First-principles data

Crystal & Space group & Method & TDDFT principal electron energy-loss peak position [eV] \\
\hline
HfN$_{2}$ & I4/mcm & time-dependent LDA & 26.2 \\
VBe$_{4}$C$_{3}$ & P6$_{3}$/mmc & time-dependent LDA & 24.0 \\